First-principles data

Task: estimate the r2SCAN result for the (010) face of VAgSrTe$_3$ in P2$_1$/m (film thickness 8.4 Å).
Answer: largest spin moment on one atom 2.337 μB

Task: estimate the r2SCAN result for VAgK$_2$Cl$_6$ in P-3m1.
Answer: largest spin moment on one atom 1.890 μB

Q: What does r²SCAN+rVV10 give for the (100) face of Ni$_2$Pt$_4$Fe$_3$ in C2/m (film thickness 7.8 Å) (remark: doubtful: the result may have an error that comes from the set-up or the analysis)?
A: The largest spin moment on one atom is 3.321 μB.

Q: What does r2SCAN give for PbCo2F6 in P-31m?
A: The largest spin moment on one atom is 2.681 μB.

Task: estimate the HSE06 result for the (10-10) face of GaVO$_3$ in P6$_3$/mmc (film thickness 10.9 Å).
Answer: largest spin moment on one atom 1.701 μB

Q: What does r2SCAN give for the (10-11) face of hexagonal Gd$_2$O$_2$S in P-3m1 (film thickness 8.9 Å)?
A: The largest spin moment on one atom is 6.926 μB.

Q: What does TASK give for a 2D sheet of VP$_2$S$_6$ in R3 (N = 2 layers)?
A: The largest spin moment on one atom is 1.645 μB.

Task: estimate the r2SCAN result for MnCs$_2$Cl$_4$ in C2/m.
Answer: largest spin moment on one atom 4.470 μB
When MnCs2Cl4 (α (low-temperature, K2NiF4 type), I4/mmm) is measured, the ordered moment is 4.9 μB (for Mn, 4.2 K, neutron diffraction).

Q: What does LDA give for the (11-20) face of BiRhBaO$_6$ in P312 (film thickness 8.1 Å)?
A: The largest spin moment on one atom is 0.331 μB.

Task: estimate the HLE17 result for the (11-20) surface of SrRuFeO6 in P312 (7.6 Å film).
Answer: largest spin moment on one atom 3.102 μB

Q: What does vdW-DF-C09 give for the point defect N$_\text{O}$ (5-fold site) in TiCa$_6$O$_8$ in Fm-3m (dopant: N, 12.5%) (remark: doubtful: the cells may be in different spin or electronic states, so their differences needn't come from the stated change)?
A: The largest spin moment on one atom is 0.681 μB.

Task: estimate the SCAN result for K2Li2RhO4 in C2/m.
Answer: largest spin moment on one atom 0.598 μB

Task: estimate the LDA result for the (001) face of IrCs$_2$OCl$_5$ in Cmcm (film thickness 8.6 Å).
Answer: largest spin moment on one atom 0.916 μB

Task: estimate the PBEsol result for the (11-20) face of HCoO$_2$ in R-3m (film thickness 11.4 Å).
Answer: largest spin moment on one atom 1.789 μB

Q: What does HSE06 give for paramontroseite VO$_2$ in Pnma?
A: The largest spin moment on one atom is 0.884 μB.

Q: What does vdW-DF give for GaFe$_2$AgTe$_4$ in I-42m?
A: The largest spin moment on one atom is 3.227 μB.

Q: What does PBEsol give for the (11-20) face of CrSrF$_6$ in R-3m (film thickness 3.6 Å)?
A: The largest spin moment on one atom is 1.590 μB.

Task: estimate the HSE06+D3(BJ) result for CdVTaBr$_6$ in Cm.
Answer: largest spin moment on one atom 2.294 μB

Q: What does PBEsol give for Pd$_8$Ba$_4$SbS$_{15}$ in Cm?
A: The largest spin moment on one atom is 0.227 μB.

Q: What does HSE06 give for the (11-20) face of NiMg$_2$O$_3$ in P-3m1 (film thickness 6.0 Å)?
A: The largest spin moment on one atom is 1.701 μB.

Task: estimate the PBEsol result for the (010) face of SmOF in Pnma (film thickness 5.6 Å).
Answer: largest spin moment on one atom 4.979 μB

Q: What does PBEsol+SOC give for orthorhombic CuGeO$_3$ (remark: not the ground state)?
A: The largest spin moment on one atom is 0.613 μB and the largest orbital moment on one atom, in size is 0.038 μB.

Q: What does r²SCAN+rVV10 give for VTiHf$_2$O$_8$ in Pmmm?
A: The largest spin moment on one atom is 0.891 μB.

Q: What does HSE06 give for wolframite-type FeMoO4 in P2/c?
A: The largest spin moment on one atom is 4.060 μB.